Simulation summary

When rutile WO2 (P42/mnm) (-2.4% biaxial strain in the (001) plane) is calculated with PBEsol (remark: doubtful), the D(E) averaged from about 0.2 eV below to about 0.2 eV above EF is 0.289 states/eV per atom.
We ran RPBE on NiAl2 (Immm) (-0.8% biaxial strain in the (001) plane) and found that its D(E) averaged from about 0.2 eV below to about 0.2 eV above EF is 0.285 states/eV per atom, its average vF is 7.502 10⁵ m/s, its elastic strain energy is 1.029 meV per atom and its avg. in-plane stress (+ = tension) is -1.155 GPa.
When TaNbN2 (Imm2) (+2.4% biaxial strain in the (001) plane) is calculated with r²SCAN+rVV10, the D(E) averaged from about 0.2 eV below to about 0.2 eV above EF is 0.038 states/eV per atom.
We ran r2SCAN on Pb2CuZnO4 (P4/mmm) and found that its D(E) averaged from about 0.2 eV below to about 0.2 eV above EF is 0.103 states/eV per atom.